With optB88-vdW//r2SCAN+rVV10, we obtain for the reaction RuCp2 → Ru(C5H5)* + C5H5* (RuCp2 = bis(cyclopentadienyl)ruthenium) on bare tungsten(110) (1.13 nm² cell) (remark: r2SCAN+rVV10 missed its lab check on barriers; a higher saddle may lie on the way; crowded by its periodic images) a TS energy relative to separated reactants of -3.02 eV and a highest barrier measured from an on-path minimum of 0.46 eV. With optB88-vdW//r2SCAN+rVV10, we obtain for the reaction O-H* + HfCl4 → O-HfCl3* + HCl at a full inhibitor layer of CF3COOH (bound by CF3COOH + OH* → C2O2F3* + H2O; 4.2 per nm²), less one molecule per cell, on amorphous HfO2 with 6.7 OH per nm² (1.19 nm² cell) (remark: not checked against measurements; from a constrained structure, not a true saddle; one patch of a glass that a learned potential made; the products lie above the transition state) a TS energy relative to separated reactants of -0.16 eV and a change in transition-state energy on inhibition, inhibited minus uninhibited, most favourable site on each surface of 1.33 eV. With optB88-vdW//r2SCAN+rVV10, we obtain for the reaction [C6H17N2Si]* + Hf(NMe2)4 → NMe2* + [C6H17N2Si]Hf(NMe2)3* (Hf(NMe2)4 = tetrakis(dimethylamido)hafnium) at a full inhibitor layer of bis(dimethylamino)dimethylsilane (bound by SiMe2(NMe2)2 → SiC6H17N2* + ½ H2; 1.9 per nm²) on bare ruthenium(0001) (1.57 nm² cell) (remark: not checked against measurements; from a constrained structure, not a true saddle) a TS energy relative to separated reactants of 1.79 eV and an E_a from the adsorbed state of 2.67 eV. With optB88-vdW//r2SCAN+rVV10, we obtain for the reaction O-H* + MoF6 → O-MoF5* + HF at a full inhibitor layer of trimethoxy(propyl)silane (bound by Si(nPr)(OMe)3 + H* → SiC5H13O2* + CH4O; 2.8 per nm²), less one molecule per cell, on amorphous SiO2 with 4.1 OH per nm² (1.45 nm² cell) (remark: not checked against measurements; one patch of a glass that a learned potential made; the slab has a lower form) a TS energy relative to separated reactants of 0.44 eV, an E_a from the adsorbed state of 1.13 eV, a ΔE, separated reactants → adsorbed products of -0.21 eV and a reaction energy including product desorption, relative to the separated reactants of -0.28 eV. Calculations on the reaction Mo(CO)6 → Mo(CO)5* + CO at a full inhibitor layer of hexafluoroacetylacetone (enol) (bound by Hhfac + OH* → C5HO2F6* + H2O; 2.7 per nm²) on amorphous Al2O3 surface with an OH density of 7.2 nm⁻² (1.11 nm² cell) with optB88-vdW//r2SCAN+rVV10 (remark: not checked against measurements; from a constrained structure, not a true saddle; one patch of a glass that a learned potential made; the slab has a lower form) yield a TS energy relative to separated reactants of 6.31 eV and an E_a from the adsorbed state of 7.00 eV. Calculations on the reaction [C4H10O3P]H* + Ru(EtCp)2 → [C4H10O3P]Ru(EtCp)* + EtCpH (Ru(EtCp)2 = bis(ethylcyclopentadienyl)ruthenium) at a full inhibitor layer of butylphosphonic acid (bound by BuPO3H2 + OH* → PC4H10O3* + H2O; 4.5 per nm²), less one molecule per cell, on hydroxylated m-ZrO2(-111) with 4.5 bridging OH/nm² (1.33 nm² cell) with HSE06-D3(BJ)//r2SCAN+rVV10 (remark: not checked against measurements; from a constrained structure, not a true saddle; the reference layer relaxed to a lower form) yield a TS energy relative to separated reactants of 2.27 eV and an E_a from the adsorbed state of 3.24 eV. Calculations on the reaction [C4H10N]* + Hf(NMe2)4 → NMe2* + [C4H10N]Hf(NMe2)3 (Hf(NMe2)4 = tetrakis(dimethylamido)hafnium) at a full inhibitor layer of butylamine (bound by BuNH2 → C4H10N* + ½ H2; 6.1 per nm²) on bare copper(111) (1.48 nm² cell) with r2SCAN+rVV10 (remark: not checked against measurements; a surface atom is drawn up, over an unknown barrier; an inhibitor lifts off the surface, over an unknown barrier; includes a rearrangement of the surface; the top may be a constrained point on the way into the layer) yield a TS energy relative to separated reactants of 2.88 eV. Calculations on the reaction P-O + NH3 → P-NH2 + H-O of one molecule with one P-O bond in borophosphosilicate glass with a 3:2:14 molar ratio of boron to phosphorus to silicon (model composition Si28B6P4O75) (mean over 3 typical bonds) with rev-vdW-DF2 on r2SCAN+rVV10 geometries (remark: barely checked against measurements; the glass is a bond-switching model; probably about 0.2 eV too low, to judge by coupled cluster on molecules; at some sites a higher saddle may lie on the way; at some sites the H passes by way of another atom) yield a barrier height ΔE‡ relative to the infinitely separated molecule and glass of 1.42 eV. Calculations on the reaction B-N + NH3 → B-NH2 + H-N of one molecule with one B-N bond in amorphous SiBCN with 8% H (modelled as Si28B24N54C8H10) (mean over 3 typical bonds) with PBE0-D3(BJ) on r2SCAN+rVV10 geometries (remark: barely checked against measurements; the glass is a bond-switching model; this glass's gap and easiest reactions may be those of defects; probably about 0.2 eV too low, to judge by coupled cluster on molecules; at some sites the attacked bond doesn't fully break) yield a barrier height ΔE‡ relative to the infinitely separated molecule and glass of 1.50 eV. Calculations on the reaction N-H* + HfCl4 → N-HfCl3* + HCl at a full inhibitor layer of 1,2-ethanedithiol (bound by ethanedithiol + NH2* → C2H5S2* + NH3; 3.4 per nm²) on a-Si3N4 with 4.3 NH2/nm² and 4.3 NH/nm² (1.16 nm² cell) with optB88-vdW//r2SCAN+rVV10 (remark: not checked against measurements; from a constrained structure, not a true saddle; its edge-sharing tetrahedra may be unusually reactive; one patch of a glass that a learned potential made; the reference layer relaxed to a lower form; the slab has a lower form) yield a TS energy relative to separated reactants of 0.71 eV, an E_a from the adsorbed state of 1.97 eV and a change in transition-state energy on inhibition, inhibited minus uninhibited, most favourable site on each surface of 1.93 eV. With r2SCAN on r2SCAN+rVV10 geometries, we obtain for the reaction Si-O + CH3OH → Si-OCH3 + H-O of one molecule with one Si-O bond in amorphous carbon-doped silicon oxide (SiCOH) with a methyl/Si molar ratio of two thirds (represented by Si27C18O45H54) (at one 1.62 Å bond picked as typical, with the attacked Si bonded to 4 O, and the leaving O to 2 Si at an angle of 145° to the bond) (remark: barely checked against measurements; the glass is a bond-switching model; probably about 0.2 eV too low, to judge by coupled cluster on molecules) a barrier height ΔE‡ relative to the infinitely separated molecule and glass of 1.64 eV and a transition-state energy above the molecule's lowest state beside the bond of 1.88 eV. Calculations on the reaction Si-H* + HfCl4 → Si-Cl* + HfHCl3 at a full inhibitor layer of butylphosphonic acid (bound by BuPO3H2 + H* → PC4H10O3* + H2; 5.1 per nm²), less one molecule per cell, on Si(100)-(2×1):H with one H per dimer atom (1.18 nm² cell) with HSE06-D3(BJ)//r2SCAN+rVV10 (remark: not checked against measurements) yield a TS energy relative to separated reactants of 0.57 eV, an E_a from the adsorbed state of 1.71 eV, a change in transition-state energy on inhibition, inhibited minus uninhibited, most favourable site on each surface of 0.11 eV, a ΔE, separated reactants → adsorbed products of 0.25 eV and a reaction energy including product desorption, relative to the separated reactants of 1.19 eV.